Simulation summary

* alpha-quartz silicon dioxide in P3221, complex of Si-site C and the K interstitial, charge 0, spin 1/2, about C1 symmetry, nucleus: K with 7 O at 2.35 to 2.80 Å and 1 C at 3.04 Å, part of the defect, 3.04 Å from the atom with the most spin: r²SCAN on HSE06 geometries e²qQ/h of ³⁹K -5.89 MHz, net spin within the atom's Voronoi cell 0.004 electrons